Fe2TiAl in Fm-3m, (311) surface; r²SCAN; work function: 3.8 eV